formula & space group & system & theory & result \\
\hline
B$_{4}$N$_{3}$P & Amm2 & - & PET-OMAD-S (machine-learned potential) & softest optical mode frequency at q = 0 (negative if unstable) 285.3 cm^-1 \\
Li$_{10}$SiP$_{2}$Se$_{12}$ & P4$_{2}$mc & -0.5% uniaxial strain along [100] & HSE06 hybrid DFT & volume 22.4 Å3/atom \\
MgCuAgZn6 & Cm & +0.75% biaxial strain in the (010) plane & r2SCAN+D3(BJ) & density of states within about 0.2 eV of the Fermi energy 0.251 states/eV per atom \\
AlIr$_{3}$ & I4/mcm & - & DFT (PBEsol) & density of states within about 0.4 eV of the Fermi energy 0.814 states/eV per atom \\